DFT results

We ran DFT (PBE) on TaZnB4 (Pmmm, No. 47) and found that its density of states within about 0.4 eV of the Fermi level is 0.172 states/eV per atom.
We ran PET-OMAD-S (machine-learned potential) on AgCuAl2 (Cm, No. 8) and found that its bulk modulus is 104 GPa.
When the (11-20) surface of Ga2AsBi (R3m) (4.2 Å film) is calculated with vdW-DF-cx, the ionization energy is 4.65 eV.
When the WMo3C4 (100) surface (Imm2, No. 44) (d_slab = 4.3 Å) is calculated with DFT (PBEsol), the work function is 4.37 eV.
We ran DFT (PBEsol) on a free-standing 2D crystal of GeSc2Te4 and found that its ionization energy is 5.29 eV.
When Sn2Ge3SeTe4 (Cm, No. 8) is calculated with PET-OMAD-S (machine-learned potential) (remark: without LO-TO splitting), the highest zone-center phonon is 164 cm⁻¹.
We ran PBE+D3(BJ) on a sheet of InGaSeTe (Cm) (1 layer) and found that its mean distance to the nearest neighbour is 2.595 Å, its height between the outermost atoms is 5.664 Å, its lattice constant a is 4.043 Å and its lattice constant b is 7.014 Å.
When the CdZnTe2 (11-20) surface (P3m1, No. 156) (d_slab = 4.5 Å) is calculated with WC, the electron affinity is 3.04 eV.
We ran MACE-MPA-0 (machine-learned potential) on a neutral Co-on-Mn antisite in CaMnCoP2 (I-4m2) (25-atom cell, from the pure elements) and found that its formation energy is 0.10 eV.
We ran MACE-MPA-0 (machine-learned potential) on the HfNbC2 (110) surface (P4/mmm, No. 123) (d_slab = 4.6 Å) and found that its surface energy is 1.91 J/m².
We ran PET-OMat-S (machine-learned potential) on the CaCo2As2 (100) surface (I4/mmm, No. 139) (d_slab = 6.0 Å) and found that its surface energy is 1.03 J/m².
We ran DFT (PBEsol) on a (001) film of Cu2Sb (about 12 Å thick, with Pb for the outermost Sb) and found that its density of states within about 0.2 eV of the Fermi level is 0.373 states/eV per atom.
When TiGa3O6 (R3, No. 146) is calculated with DFT (PBEsol), the density is 5.855 g/cm³, the mean distance to the nearest neighbour is 1.943 Å, the lattice constant a is 5.055 Å, the lattice constant c is 13.57 Å and the mean distance from Ga to its 6 nearest neighbours is 2.022 Å.
We ran r2SCAN meta-GGA on a (110) surface slab of KCl (thickness t ≈ 9 Å) and found that its electron affinity is 0.92 eV.
When a neutral Cu interstitial in W2Mo2S3Se5 (Pm, No. 6) (24-atom supercell, referenced to the pure elements) is calculated with PBE+D3(BJ), the formation energy is 1.57 eV.
In experiments on CsCaF3 (Pm-3m), a = 4.522 Å (perovskite, cubic or pseudocubic perovskite cell). When perovskite CsCaF3 is calculated with DFT (PBEsol), the lattice constant a is 4.498 Å.